{"compound": "amorphous InGaZnO4 with a low mass density of 4.75 g cm⁻³", "system": "O atom (neighbours Ga at 1.81 Å (which has 4 O), Zn at 1.90 Å (4 O), Zn at 1.92 Å (4 O)), quenched sample no. 5, free of defects, convolved with a 1 eV broadening function, energies calibrated on the observed peak of ZnO", "method": "LAK with a full core hole on r²SCAN geometries", "remark": "not checked against measurements; a learned potential made the glass", "oxygen K-edge photoabsorption cross section at peak 1 of 2 [Mb]": 1.41, "oxygen K-edge photoabsorption cross section at peak 2 of 2 [Mb]": 0.47}
{"compound": "amorphous oxide of In and Zn in the atomic ratio 5:1", "system": "O atom (neighbours In at 2.05 Å (which has 4 O), In at 2.15 Å (5 O), In at 2.25 Å (5 O), In at 2.38 Å (6 O); 2.63 Å from the defect) at an O vacancy (charge +2; the missing O was bonded to 2 In and 2 Zn; nearest metals Zn at 2.3 Å, In at 2.4 Å, In at 2.4 Å, Zn at 2.7 Å and In at 3.8 Å), 1 eV smearing, energy calibration from the experimental ZnO peak position", "method": "LAK with a full core hole on r²SCAN geometries", "remark": "not checked against measurements; a learned potential made the glass", "oxygen K-edge photoabsorption cross section at peak 1 of 3 [Mb]": 1.01, "oxygen K-edge photoabsorption cross section at peak 2 of 3 [Mb]": 0.50, "photoabsorption cross-section σ at the 3rd of 3 O K-edge peaks [Mb]": 0.62}
{"compound": "a-InGaZnO (In:Ga:Zn = 1:3:2)", "system": "O atom (of a hydroxyl; neighbours Ga at 1.91 Å (which has 4 O), Zn at 2.02 Å (4 O), In at 2.53 Å (5 O); H at 0.975 Å; 0.98 Å from the defect) at interstitial H (charge +1; as a hydroxyl; nearest metals Ga at 2.4 Å, Zn at 2.5 Å, Ga at 2.9 Å, In at 3.0 Å and In at 3.0 Å), 1 eV smearing, energy calibration from the experimental ZnO peak position", "method": "LAK with a full core hole on r²SCAN geometries", "remark": "not checked against measurements; a learned potential made the glass", "O K-edge peak absorption cross section (single peak) [Mb]": 1.63}
{"compound": "amorphous oxide of In and Zn in the atomic ratio 2:1", "system": "O atom (neighbours In at 2.07 Å (which has 6 O), In at 2.14 Å (5 O), In at 2.23 Å (6 O), In at 2.33 Å (6 O)), quenched sample no. 6, free of defects, convolved with a 1 eV broadening function, energies calibrated on the observed peak of ZnO", "method": "r²SCAN with a full core hole", "remark": "not checked against measurements; a learned potential made the glass", "oxygen K-edge photoabsorption cross section at peak 1 of 2 [Mb]": 1.10, "oxygen K-edge photoabsorption cross section at peak 2 of 2 [Mb]": 0.85}
{"compound": "a-InGaZnO (In:Ga:Zn = 1:4:1)", "system": "O atom (neighbours Ga at 1.88 Å (which has 4 O), Zn at 2.03 Å (4 O), Zn at 2.03 Å (4 O), In at 2.14 Å (6 O)), quenched sample no. 1, free of defects, convolved with a 1 eV broadening function, energies calibrated on the observed peak of ZnO", "method": "r²SCAN with a full core hole", "remark": "not checked against measurements; a learned potential made the glass", "oxygen K-edge photoabsorption cross section at peak 1 of 2 [Mb]": 1.25, "oxygen K-edge photoabsorption cross section at peak 2 of 2 [Mb]": 0.85}
{"compound": "amorphous In-Ga-Zn oxide (In:Ga:Zn = 3:2:1)", "system": "O atom (neighbours Ga at 1.94 Å (which has 5 O), Ga at 2.08 Å (6 O), In at 2.14 Å (6 O), In at 2.29 Å (6 O)), defect-free, quenched sample 5, 1 eV broadening, energy scale calibrated to ZnO's measured peak", "method": "r²SCAN with a full core hole", "remark": "not checked against measurements; a learned potential made the glass", "oxygen K-edge photoabsorption cross section at peak 1 of 3 [Mb]": 1.09, "oxygen K-edge photoabsorption cross section at peak 2 of 3 [Mb]": 0.94, "photoabsorption cross-section σ at the 3rd of 3 O K-edge peaks [Mb]": 1.01}
{"compound": "amorphous oxide of In and Zn in the atomic ratio 1:5", "system": "mean spectrum of 8 random O atoms, quenched sample no. 6, free of defects, convolved with a 1 eV broadening function, energies calibrated on the observed peak of ZnO", "method": "r²SCAN with half a core hole", "remark": "not checked against measurements; a learned potential made the glass", "oxygen K-edge photoabsorption cross section at peak 1 of 2 [Mb]": 0.91, "oxygen K-edge photoabsorption cross section at peak 2 of 2 [Mb]": 0.83}
{"compound": "amorphous In-Ga oxide (In:Ga = 1:5)", "system": "O atom (neighbours Ga at 1.85 Å (which has 4 O), Ga at 1.88 Å (4 O), Ga at 1.97 Å (4 O); 2.48 Å from the defect) at an O vacancy (charge +2; the missing O was bonded to 4 Ga; nearest metals Ga at 2.1 Å, Ga at 2.3 Å, Ga at 2.4 Å, Ga at 2.7 Å and Ga at 3.1 Å), 1 eV broadening, energy scale calibrated to ZnO's measured peak", "method": "r²SCAN with a full core hole", "remark": "not checked against measurements; a learned potential made the glass; includes a lasting rearrangement of the glass", "oxygen K-edge photoabsorption cross section at peak 1 of 4 [Mb]": 1.11, "oxygen K-edge photoabsorption cross section at peak 2 of 4 [Mb]": 1.13, "photoabsorption cross-section σ at the 3rd of 4 O K-edge peaks [Mb]": 0.56, "peak absorption cross section σ_peak at the oxygen K edge (4th peak out of 4) [Mb]": 0.38}
{"compound": "a-InGaZnO (In:Ga:Zn = 1:2:1)", "system": "O atom (neighbours Ga at 1.85 Å (which has 4 O), Zn at 1.88 Å (4 O), In at 2.09 Å (5 O)), defect-free quenched model 8 in its rearranged, lower-energy state, convolved with a 1 eV broadening function, energy axis calibrated on the observed ZnO peak", "method": "LAK with a full core hole on r²SCAN geometries", "remark": "not checked against measurements; a learned potential made the glass", "oxygen K-edge photoabsorption cross section at peak 1 of 3 [Mb]": 1.12, "oxygen K-edge photoabsorption cross section at peak 2 of 3 [Mb]": 0.82, "photoabsorption cross-section σ at the 3rd of 3 O K-edge peaks [Mb]": 0.37}
{"compound": "a-InGaZnO (In:Ga:Zn = 2:3:1)", "system": "O atom (neighbours Ga at 1.83 Å (which has 4 O), Ga at 1.99 Å (5 O), In at 2.18 Å (6 O)), quenched sample no. 7, free of defects, convolved with a 1 eV broadening function, energies calibrated on the observed peak of ZnO", "method": "r²SCAN with a full core hole", "remark": "not checked against measurements; a learned potential made the glass", "oxygen K-edge photoabsorption cross section at peak 1 of 4 [Mb]": 0.87, "oxygen K-edge photoabsorption cross section at peak 2 of 4 [Mb]": 0.86, "photoabsorption cross-section σ at the 3rd of 4 O K-edge peaks [Mb]": 0.89, "peak absorption cross section σ_peak at the oxygen K edge (4th peak out of 4) [Mb]": 0.38}
{"compound": "non-crystalline In2O3", "system": "O atom (of a hydroxyl; neighbours In at 2.11 Å (which has 6 O), In at 2.20 Å (6 O), In at 2.33 Å (6 O); H at 0.974 Å; 0.97 Å from the defect) at interstitial H (charge +1; as a hydroxyl; nearest metals In at 2.5 Å, In at 2.6 Å, In at 2.6 Å, In at 3.0 Å and In at 3.4 Å), 1 eV smearing, energy calibration from the experimental ZnO peak position", "method": "r²SCAN with a full core hole", "remark": "not checked against measurements; a learned potential made the glass", "oxygen K-edge photoabsorption cross section at peak 1 of 2 [Mb]": 2.07, "oxygen K-edge photoabsorption cross section at peak 2 of 2 [Mb]": 0.82}
{"compound": "a-InGaZnO (In:Ga:Zn = 2:1:3)", "system": "O atom (neighbours Zn at 1.88 Å (which has 3 O), In at 2.07 Å (5 O), In at 2.15 Å (5 O), Zn at 2.22 Å (5 O)), quenched sample no. 3, free of defects, convolved with a 1 eV broadening function, energies calibrated on the observed peak of ZnO", "method": "r²SCAN with a full core hole", "remark": "not checked against measurements; a learned potential made the glass", "oxygen K-edge photoabsorption cross section at peak 1 of 2 [Mb]": 1.07, "oxygen K-edge photoabsorption cross section at peak 2 of 2 [Mb]": 0.64}
{"compound": "amorphous In-Ga-Zn oxide (In:Ga:Zn = 1:3:6)", "system": "O atom (neighbours Ga at 1.86 Å (which has 4 O), Zn at 2.02 Å (4 O), Zn at 2.03 Å (4 O), Zn at 2.11 Å (4 O)), defect-free, quenched sample 8, 1 eV broadening, energy scale calibrated to ZnO's measured peak", "method": "LAK with a full core hole on r²SCAN geometries", "remark": "not checked against measurements; a learned potential made the glass", "oxygen K-edge photoabsorption cross section at peak 1 of 3 [Mb]": 1.43, "oxygen K-edge photoabsorption cross section at peak 2 of 3 [Mb]": 1.17, "photoabsorption cross-section σ at the 3rd of 3 O K-edge peaks [Mb]": 0.48}
{"compound": "amorphous oxide of In and Ga in the atomic ratio 1:1", "system": "O atom (neighbours Ga at 1.88 Å (which has 4 O), Ga at 1.91 Å (4 O), In at 2.18 Å (5 O), In at 2.26 Å (5 O)), quenched sample no. 8, free of defects, convolved with a 1 eV broadening function, energies calibrated on the observed peak of ZnO", "method": "r²SCAN with half a core hole", "remark": "not checked against measurements; a learned potential made the glass", "oxygen K-edge photoabsorption cross section at peak 1 of 2 [Mb]": 1.28, "oxygen K-edge photoabsorption cross section at peak 2 of 2 [Mb]": 0.86}
{"compound": "a-InGaZnO (In:Ga:Zn = 3:1:1)", "system": "O atom (neighbours In at 2.14 Å (which has 5 O), In at 2.32 Å (6 O), In at 2.34 Å (6 O), In at 2.41 Å (6 O)), quenched sample no. 6, free of defects, convolved with a 1 eV broadening function, energies calibrated on the observed peak of ZnO", "method": "r²SCAN with a full core hole", "remark": "not checked against measurements; a learned potential made the glass", "oxygen K-edge photoabsorption cross section at peak 1 of 2 [Mb]": 0.94, "oxygen K-edge photoabsorption cross section at peak 2 of 2 [Mb]": 0.78}
{"compound": "amorphous oxide of In and Ga in the atomic ratio 2:1", "system": "O atom (neighbours Ga at 1.84 Å (which has 5 O), In at 2.06 Å (7 O), In at 2.13 Å (6 O)), quenched sample no. 2, free of defects, convolved with a 1 eV broadening function, energies calibrated on the observed peak of ZnO", "method": "LAK with a full core hole on r²SCAN geometries", "remark": "not checked against measurements; a learned potential made the glass", "oxygen K-edge photoabsorption cross section at peak 1 of 5 [Mb]": 0.85, "oxygen K-edge photoabsorption cross section at peak 2 of 5 [Mb]": 0.73, "photoabsorption cross-section σ at the 3rd of 5 O K-edge peaks [Mb]": 0.66, "peak absorption cross section σ_peak at the oxygen K edge (4th peak out of 5) [Mb]": 0.68, "peak absorption cross section σ_peak at the oxygen K edge (5th peak out of 5) [Mb]": 0.45}